When SiH3(NiPr2) adsorbed on fluorinated rutile SnO2(110), with 4.7 terminal F and 4.7 bridging F per nm² (coverage 0.78 per nm², intact) is calculated with r2SCAN+rVV10 (remark: the gap nearly closes, so it's sensitive to the cell and method; at best metastable, as a reacted form is lower in r2SCAN+rVV10), the nonlocal dispersion term of the adsorption energy is -0.48 eV.